Q: What does DFT-PBEsol give for Zr<sub>5</sub>Mo in P-1, triclinic?
A: The average volume per atom is 20.8 Å3/atom.

Task: estimate the DFT (r2SCAN) result for Ti<sub>5</sub>NbC<sub>2</sub>As<sub>2</sub> in Amm2, orthorhombic.
Answer: average volume per atom 13.9 Å3/atom